DFT results

| formula | case | functional | Bader charge of O (ground state) [e] | change in the Bader charge of O (from the perfect crystal) [e] |
|---|---|---|---|---|
| m-HfO₂ | Mg dopant on a Hf site neighboring a Zr dopant on a Hf site, charge -2, atom: O with 1 Zr at 1.99 Å, 1 Hf at 2.07 Å and 1 Mg at 2.07 Å, 2.0 Å from the defect | r²SCAN | -1.32 | -0.03 |